First-principles data

## orthorhombic Pt1 Rh1 Sr2 in Amm2, No. 38
r2SCAN results
B_0: 49 GPa

## Tl3Pm2HoSe6 in C2/m
r2SCAN+rVV10 results
effective mass of holes along c*: 0.17 mₑ
hole effective mass along [100]: 0.41 mₑ
hole effective mass along b: 0.41 mₑ

## layered perovskite Li2SrTa2O7 in Cmcm, No. 63
r2SCAN results
stiffness coefficient c11: 128 GPa
stiffness coefficient c12: 68.8 GPa
stiffness coefficient c13: 65.4 GPa
stiffness coefficient c22: 324 GPa
stiffness coefficient c23: 137 GPa
stiffness coefficient c33: 317 GPa

## hexagonal Mg3 Rh2 Ru1 Sn3 in P-62m, No. 189
r2SCAN results
unscreened plasma frequency: 3.90 eV
RMS Fermi velocity: 4.80 ×10⁵ m/s
product of resistivity and mean free path: 17.4 ×10⁻¹⁶ Ω m²
ħω_p,min: 3.69 eV
ω_p,max: 4.00 eV
resistivity × MFP along the best axis: 17.2 ×10⁻¹⁶ Ω m²

## orthorhombic Au1 Pt5 Sc2 in Pbam, No. 55
r2SCAN results
unscreened intraband plasma energy: 3.46 eV
minimum Drude plasma frequency over polarization directions: 3.12 eV
energy of the lowest plasmon mode: 11.48 eV
solar absorptance of an opaque sample: 43 %
light transmittance τ_v of a 10 nm layer: 8 %
energy width ΔE of the hyperbolic window: 0.00 eV

## tetragonal Bi1 In1 Mg6 in P4/mmm, No. 123
r2SCAN results
stiffness coefficient c11: 72.8 GPa
stiffness coefficient c12: 30.8 GPa
stiffness coefficient c13: 28.7 GPa
stiffness coefficient c33: 76.2 GPa
stiffness coefficient c44: 19.5 GPa
stiffness coefficient c66: 24.9 GPa

## orthorhombic Ba1 Sr1 Zn3 in Cmcm, No. 63
r2SCAN+rVV10 results
ε′(633 nm): -11
ε_2 at 633 nm: 8.8

## Mg2PtGe in P21/m
r2SCAN results
stiffness coefficient c11: 147 GPa
stiffness coefficient c12: 71.7 GPa
stiffness coefficient c13: 54.8 GPa
stiffness coefficient c22: 160 GPa
stiffness coefficient c23: 41.8 GPa
stiffness coefficient c33: 112 GPa

## BaMg2Ir in Cmcm
r2SCAN results
PDOS(E_F) of barium 5d orbitals per eV per atom of Ba: 0.77
PDOS(E_F) of iridium 5d orbitals per eV per atom of Ir: 0.51

## TiCrSb in Pnma
r2SCAN results
remark: metallic, and in good metals electrons carry most of the heat
Pugh's ratio B/G: 2.04
longitudinal sound velocity v_L: 4.81 km/s
sound velocity v_T (shear mode): 2.62 km/s
average sound velocity: 2.92 km/s
T_D: 330 K
minimum lattice contribution to the thermal conductivity: 0.80 W m-1 K-1

## monoclinic Hf1 P4 Y2 Zr1 in P2/m, No. 10
r2SCAN results
optical absorption per unit volume of a small spherical particle in water between 400 and 700 nm: 13 μm²/μm³
optical absorption per unit volume of a small spherical particle in water between 700 and 1350 nm: 14 μm²/μm³

## HfZrNiCu in Amm2
r2SCAN results
ρλ product along the least favorable axis: 18.4 ×10⁻¹⁶ Ω m²
spin polarization of the current: -4 %

## La2Pt3Zn4Ga in P-4m2
r2SCAN results
ε′(633 nm): -7.1
ε_2 at 633 nm: 15

## monoclinic C18H18Br2N2 in P21/c, No. 14
HSE06 results
calculated bandgap energy: 4.15 eV

## hexagonal Ge1 P2 Ru3 Sc3 in P-62m, No. 189
r2SCAN results
mean Bader charge on scandium atoms: 1.62 e
mean Bader charge on ruthenium atoms: -0.66 e
mean Bader charge on germanium atoms: -0.16 e
mean Bader charge on phosphorus atoms: -1.36 e

## monoclinic As2 Pt1 Te3 Y6 in C2/m, No. 12
r2SCAN+rVV10 results
mean imaginary part of the interband dielectric function from 800 to 2500 nm: 15

## tetragonal Al3 Ir1 La1 in I4mm, No. 107
r2SCAN results
formation energy: -0.75 eV per atom

## monoclinic Ba2 O4 V1 in P21/c, No. 14
r2SCAN+U results
5p orbital population per Ba atom (occupied states): 5.9
occupied Ba 5p band centre relative to the VBM: -13.28 eV
3d orbital population per V atom (occupied states): 3.1
occupied V 3d band centre relative to the VBM: -4.40 eV
2p orbital population per O atom (occupied states): 5.1
occupied O 2p band centre relative to the VBM: -4.37 eV

## tetragonal Al3 Au4 Ca2 Sn1 in P-4m2, No. 115
r2SCAN results
lightness (L*): 86
CIELAB a*: -4
CIE b*: 11
chroma C*: 12

## trigonal Ba1 In2 La1 Mg2 in P-3m1, No. 164
r2SCAN results
unscreened intraband plasma energy: 2.52 eV
minimum Drude plasma frequency over polarization directions: 1.43 eV
energy of the lowest plasmon mode: 10.41 eV
solar absorptance of an opaque sample: 46 %
light transmittance τ_v of a 10 nm layer: 26 %
energy width ΔE of the hyperbolic window: 0.00 eV

## rhombohedral Cs3 Cu1 Rb2 Sb2 in R-3m, No. 166
r2SCAN with spin–orbit coupling results
E_g (r2SCAN+SOC): 1.22 eV

## monoclinic C14H12CuN8S2 in C2/c, No. 15
r2SCAN+rVV10 results
stiffness coefficient c11: 19.1 GPa
stiffness coefficient c12: 14.4 GPa
stiffness coefficient c13: 12.3 GPa
stiffness coefficient c22: 36.3 GPa
stiffness coefficient c23: 14.1 GPa
stiffness coefficient c33: 22.8 GPa

## triclinic Ag1 Cl8 Cs1 Sb2 in P-1, No. 2
r2SCAN+rVV10 results
5p orbital population per Sb atom (occupied states): 2.1
3p orbital population per Cl atom (occupied states): 5.5
occupied Cl 3p band centre relative to the VBM: -2.59 eV

## cubic Rh7 Sc4 Si6 in Im-3m, No. 229
r2SCAN results
reflectance (λ = 450 nm): 52 %
reflectance (λ = 550 nm): 50 %
reflectance (λ = 633 nm): 55 %
reflectance (λ = 650 nm): 55 %